K4P3(001) slab in #63 / DFT (r2SCAN) (remark: may be polar) / surface energy: 0.29 J/m2
TbAlGe2O7 in P21/c / r²SCAN+rVV10 (remark: 4f moments left out) / magnetic moment: 0.00 μB/atom
Sb2F7 in #11 / DD-RSH-CAM with spin-orbit coupling / calculated excess of the least direct gap over the band gap by DD-RSH-CAM: 0.03 eV
Pb3(BO3)2 in #148 / r²SCAN+rVV10 / bulk modulus: 31 GPa
Ba3BiN in P63/mmc / r²SCANh / magnetic moment: 0.00 μB/atom
chalcopyrite MgSiP2(103) slab / DFT (r2SCAN) / surface energy: 1.03 J/m2
Ca3MgPt8 in R3m / DFT (r2SCAN) / density: 12.75 g/cm³ / energy above competing phases: 47 meV/atom / cohesive energy: 5.34 eV/atom / states at Fermi level: 0.62 per eV per atom
SnSiO3 in #148 / hybrid DFT (HSE06) / calculated band gap: 2.34 eV
La2H4Se in #166 / DFT (r2SCAN) / calculated band gap: 2.50 eV
N6S5 in C2/c, (22-1) surface / r²SCAN+rVV10 / surface energy: 0.17 J/m2
ordered SrSe0.5S0.5(10-14) slab in #166 / DFT (r2SCAN) / surface energy: 0.43 J/m2
Sr23YbZr4O32 in #65 / DFT (r2SCAN) / shear modulus: 59 GPa / Young's modulus: 146 GPa
HfSnO4 in Cmmm / r²SCANh / volume: 12.3 Å³/atom
Y3Cu2Ga in #63 / r²SCAN+rVV10 / volume: 22.0 Å³/atom
chalcostibite CuSbS2 / hybrid DFT (HSE06) / calculated band gap: 1.66 eV [experimental value: optical gap 1.5 eV (surface oxidised to antimony oxide, optical measurements)]
SiBr2Cl2 in #15 / r²SCAN+rVV10 / density: 2.82 g/cm³ / energy above competing phases: 9 meV/atom / cohesive energy: 3.27 eV/atom
Mo32SeS63 in #156 / r²SCAN+rVV10 / density: 4.94 g/cm³ / energy above competing phases: 0 meV/atom / cohesive energy: 5.04 eV/atom
InNb3O9 in #9 / r²SCAN+rVV10 / density: 5.63 g/cm³ / energy above competing phases: 36 meV/atom / cohesive energy: 6.44 eV/atom
CaCo4O8 in #12 / r²SCANh / formation energy: -1.58 eV/atom
La4SiO2(107) slab in #139 / DFT (r2SCAN) / surface energy: 0.73 J/m2
MgTiNi in P4/nmm, (001) surface / RPBE / adsorption energy of N by RPBE: -0.91 eV
SrZrTe3 in Pnma / r²SCAN+rVV10 / density: 5.85 g/cm³ / energy above competing phases: 57 meV/atom / cohesive energy: 4.48 eV/atom / states at Fermi level: 0.05 per eV per atom
Ag3InF7 in C2/c / r²SCAN+rVV10 / shear modulus: 9 GPa / Young's modulus: 26 GPa
chalcopyrite CuInS2 / HSE06+D3 / calculated least direct gap: 1.39 eV / calculated band gap with spin-orbit coupling: 1.38 eV / density: 4.88 g/cm³ / energy above competing phases: -48 meV/atom [experimental value: band gap 1.5 eV (tetragonal, direct), band gap 1.55 eV (chalcopyrite, direct), density 4.74 g/cm³ (roquesite, X-ray density)]